ZrS3 in P21/m, gap: own, wavelength: 589, thickness: 500
functional: r2SCAN with independent particles and r2SCAN's gap
spread in the absorption edge across light polarizations: 0.22 eV
absorption coefficient at 589 nm: 9.05 per μm
photovoltaic efficiency limit for an absorber thickness of 500 nm: 19.8 %
high-frequency dielectric constant ε_∞ in the independent-particle approximation: 7.68

vacancy-ordered double perovskite rubidium hexabromoplatinate, gap: HSE06, wavelength: 589, thickness: 500
functional: r2SCAN+rVV10 with independent particles and HSE06's gap
spread in the absorption edge across light polarizations: 0.00 eV
absorption coefficient at 589 nm: 0.00 per μm
photovoltaic efficiency limit for an absorber thickness of 500 nm: 7.5 %
high-frequency dielectric constant ε_∞ in the independent-particle approximation: 4.45

Hg2P2Se6 in C2/c, gap: HSE06, wavelength: 589, thickness: 500
functional: r2SCAN+rVV10 with independent particles and HSE06's gap
spread in the absorption edge across light polarizations: 0.27 eV
absorption coefficient at 589 nm: 1.19 per μm
photovoltaic efficiency limit for an absorber thickness of 500 nm: 20.6 %
high-frequency dielectric constant ε_∞ in the independent-particle approximation: 8.44

Cu₃PSeS₃ in Pmn2₁, #31, gap: HSE06, wavelength: 589, thickness: 500
functional: r2SCAN+rVV10 with independent particles and HSE06's gap
spread in the absorption edge across light polarizations: 0.13 eV
absorption coefficient at 589 nm: 1.10 per μm
photovoltaic efficiency limit for an absorber thickness of 500 nm: 19.1 %
high-frequency dielectric constant ε_∞ in the independent-particle approximation: 8.46

BaLuF5 in P4/nbm, gap: HSE06, wavelength: 589, thickness: 500
functional: r2SCAN with independent particles and HSE06's gap
spread in the absorption edge across light polarizations: 0.34 eV
absorption coefficient at 589 nm: 0.00 per μm
high-frequency dielectric constant ε_∞ in the independent-particle approximation: 2.53
Abbe number V_d: 98.8

LuAlSe₃ in Pnma, #62, gap: HSE06, wavelength: 589, thickness: 500
functional: r2SCAN+rVV10 with independent particles and HSE06's gap
spread in the absorption edge across light polarizations: 0.10 eV
absorption coefficient at 589 nm: 0.00 per μm
photovoltaic efficiency limit for an absorber thickness of 500 nm: 3.6 %
high-frequency dielectric constant ε_∞ in the independent-particle approximation: 5.69
Abbe number V_d: 12.5

RbZn₄P₃ in P4/mmm, #123, gap: HSE06, wavelength: 589, thickness: 500
functional: r2SCAN with independent particles and HSE06's gap
spread in the absorption edge across light polarizations: 0.01 eV
absorption coefficient at 589 nm: 0.49 per μm
photovoltaic efficiency limit for an absorber thickness of 500 nm: 11.9 %
high-frequency dielectric constant ε_∞ in the independent-particle approximation: 8.79

SnTa2O6 in C2/c, gap: G0W0, wavelength: 589, thickness: 500
functional: r2SCAN+rVV10 with independent particles and G0W0's gap
spread in the absorption edge across light polarizations: 0.24 eV
absorption coefficient at 589 nm: 0.00 per μm
high-frequency dielectric constant ε_∞ in the independent-particle approximation: 5.01
Abbe number V_d: 22.7

BaAl4Te7 in Pmn21, gap: HSE06, wavelength: 450, thickness: 500
functional: r2SCAN+rVV10 with independent particles and HSE06's gap
spread in the absorption edge across light polarizations: 0.36 eV
absorption coefficient at 450 nm: 2.07 per μm
photovoltaic efficiency limit for an absorber thickness of 500 nm: 10.4 %
high-frequency dielectric constant ε_∞ in the independent-particle approximation: 7.06

fresnoite (Ba₂TiSi₂O₈), gap: G0W0, wavelength: 589, thickness: 500
functional: r2SCAN with independent particles and G0W0's gap
spread in the absorption edge across light polarizations: 0.41 eV
absorption coefficient at 589 nm: 0.00 per μm
high-frequency dielectric constant ε_∞ in the independent-particle approximation: 2.87
Abbe number V_d: 68.4

KVMoO6 in Pnma, gap: own, wavelength: 589, thickness: 500
functional: r2SCAN with independent particles and r2SCAN's gap
spread in the absorption edge across light polarizations: 0.19 eV
absorption coefficient at 589 nm: 0.00 per μm
high-frequency dielectric constant ε_∞ in the independent-particle approximation: 4.68
Abbe number V_d: 12.3

BeCr₁₂GeO₂₁ in R3, #146, gap: own, wavelength: 589, thickness: 500
functional: r2SCAN+U with independent particles and r2SCAN+U's gap
spread in the absorption edge across light polarizations: 0.01 eV
absorption coefficient at 589 nm: 0.00 per μm
photovoltaic efficiency limit for an absorber thickness of 500 nm: 6.7 %
high-frequency dielectric constant ε_∞ in the independent-particle approximation: 5.63